crystal; symmetry; case; method; remark; result
alpha-Al2O3; R-3c; Te incorporated on the O sublattice (Te_O), net spin 1 μB at charge -1 and 0 μB at charge -2; DD-r2SCAN; one charge is never the lowest (negative U); "transition level above valence band (-1/-2) 9.01 eV; transition level below conduction band (-1/-2) 1.13 eV"
GaN; -; F incorporated on the N sublattice adjacent to As incorporated on the N sublattice (F_N–As_N), net spin 0 μB at charge +2 and 1 μB at charge +1, in a metastable form at charge +2; HISS; "one charge is never the lowest (negative U); this method missed its lab check"; "transition level above valence band (+2/+1) 2.91 eV; transition level below conduction band (+2/+1) 1.15 eV"